HgZr(AsO$_{4}$)$_{2}$ (C2/m, #12) / r2SCAN / mean Bader basin volume (Hg): 23.1 Å³ / mean Bader basin volume (Zr): 10.0 Å³ / mean Bader basin volume (As): 7.8 Å³ / mean Bader basin volume (O): 16.4 Å³
FeOF (iron oxyfluoride) (P2$_{1}$/c, #14) / r2SCAN+U shifted to the HSE06 gap / refractive index at 589 nm (at 6° from a): 2.00 / refractive index at 589 nm (along b): 2.09 / refractive index at 589 nm (nearly perpendicular to the ab plane): 2.15